DFT results

ZnIn8 (I4/mmm), (101) surface plane, 8.2 Å film; mBEEF (remark: doubtful); mean density of states in a window of roughly ±0.2 eV centred on EF: 0.397 states/eV per atom
Fe5Sn (C2/m), (100) surface plane, 14.3 Å film; DFT (PBEsol); mean density of states in a window of roughly ±0.2 eV centred on EF: 0.786 states/eV per atom; degree of spin polarisation around EF: -25.73 %; maximum site-projected spin moment: 2.506 μ_B
Ni2Se3 (R-3c), (10-11) surface, 10.0 Å film; r2SCAN meta-GGA; mean density of states in a window of roughly ±0.2 eV centred on EF: 0.554 states/eV per atom
CaPdBi, (110) slab, about 7 Å thick, with Y for the outermost Ca; DFT-LDA (remark: doubtful); mean density of states in a window of roughly ±0.2 eV centred on EF: 0.756 states/eV per atom
PtCu2, (001) slab, about 11 Å thick, with Ni for the outermost Cu; HSEsol; mean density of states in a window of roughly ±0.2 eV centred on EF: 0.269 states/eV per atom; degree of spin polarisation around EF: -19.40 %; maximum site-projected spin moment: 1.049 μ_B
BaRh2GeP, (100) film, about 8 Å thick, with Co for the outermost Rh; HSE06 hybrid DFT; mean density of states in a window of roughly ±0.2 eV centred on EF: 0.255 states/eV per atom
W2Cr (I4/mmm), (100) surface plane, 7.6 Å film; r2SCAN meta-GGA; mean density of states in a window of roughly ±0.2 eV centred on EF: 0.723 states/eV per atom; degree of spin polarisation around EF: 18.84 %; maximum site-projected spin moment: 3.389 μ_B
CaNiSi2, (11-20) film, about 8 Å thick (on the ordered crystal's own axes), with Sr for the outermost Ca; r2SCAN meta-GGA; mean density of states in a window of roughly ±0.2 eV centred on EF: 0.385 states/eV per atom
TaMn2B4 (Immm), (010) surface plane, 7.8 Å film; DFT-LDA; mean density of states in a window of roughly ±0.2 eV centred on EF: 0.543 states/eV per atom; degree of spin polarisation around EF: -8.87 %; maximum site-projected spin moment: 2.401 μ_B
AgCu2Sn4, (10-11) slab, about 7 Å thick (on the ordered crystal's own axes), with Al for the outermost Sn; HSE06 hybrid DFT; mean density of states in a window of roughly ±0.2 eV centred on EF: 0.280 states/eV per atom
La5Ag4 (C2/m), (010) surface plane, 8.0 Å film; HSE06 hybrid DFT; mean density of states in a window of roughly ±0.2 eV centred on EF: 0.890 states/eV per atom
MgAg3 (P63/mmc); r2SCAN+SOC; mean density of states in a window of roughly ±0.2 eV centred on EF: 0.252 states/eV per atom
Hf2AlN MAX phase (P63/mmc); HSE06 hybrid DFT; mean density of states in a window of roughly ±0.2 eV centred on EF: 0.288 states/eV per atom
ScAuIn (P-6m2); r2SCAN meta-GGA; mean density of states in a window of roughly ±0.2 eV centred on EF: 0.725 states/eV per atom; mean Fermi velocity ⟨vF⟩: 4.418 10⁵ m/s
PdNiAu6 (I4/mmm), (100) surface plane, 6.0 Å film; r2SCAN meta-GGA; mean density of states in a window of roughly ±0.2 eV centred on EF: 0.400 states/eV per atom; degree of spin polarisation around EF: -18.62 %; maximum site-projected spin moment: 1.006 μ_B
Ta4CoSi (I422), (100) surface plane, 12.2 Å film; DFT-LDA; mean density of states in a window of roughly ±0.2 eV centred on EF: 0.915 states/eV per atom
CaCo2Si2 (I4/mmm), (100) surface plane, 9.6 Å film; r2SCAN meta-GGA; mean density of states in a window of roughly ±0.2 eV centred on EF: 0.617 states/eV per atom
RhIn2 (Fm-3m); LDA+SOC; mean density of states in a window of roughly ±0.2 eV centred on EF: 0.528 states/eV per atom; mean Fermi velocity ⟨vF⟩: 8.166 10⁵ m/s
HfNb4N5 (I4/m), (100) surface, 10.5 Å film; HISS; mean density of states in a window of roughly ±0.2 eV centred on EF: 0.271 states/eV per atom
Sc5RuAu4 (P4/mmm); r2SCAN meta-GGA; mean density of states in a window of roughly ±0.2 eV centred on EF: 0.571 states/eV per atom
Zr4Ag3 (I4/mmm), (100) surface plane, 6.7 Å film; r2SCAN+SOC; mean density of states in a window of roughly ±0.2 eV centred on EF: 0.984 states/eV per atom
Zr2Zn3 (P4/mbm), (100) surface plane, 6.5 Å film; r2SCAN+D3(BJ)-ATM; mean density of states in a window of roughly ±0.2 eV centred on EF: 0.588 states/eV per atom
LaIrSn (P-62m), (10-10) surface plane, 19.3 Å film; HSE06 hybrid DFT; mean density of states in a window of roughly ±0.2 eV centred on EF: 0.606 states/eV per atom
L12 TiPd3; DFT (PBEsol); mean density of states in a window of roughly ±0.2 eV centred on EF: 0.562 states/eV per atom; mean Fermi velocity ⟨vF⟩: 2.061 10⁵ m/s